| compound | space group | functional | theoretical bandgap [eV] |
|---|---|---|---|
| KLiBeF4 | P3 | r²SCAN | 8.4 |
| Ba2CuF6 | Cmce | HSE | 4.6 |